| crystal | symmetry | system | theory | result |
|---|---|---|---|---|
| Cd8S5SeTe2 | P2/m | - | MACE-MPA-0 (machine-learned potential) | ΔHf -0.42 eV atom⁻¹ |
| Zn4Cd6SeSTe8 | P1 | +1% biaxial strain in the (001) plane, other dimensions held | PBEsol | me* 0.06 m_0 |